Computed values

DFT (PBE) run on WMoS3Se (P3m1), biaxial ε∥ = +0.8%, (0001) plane finished: computed Eg = 0.25 eV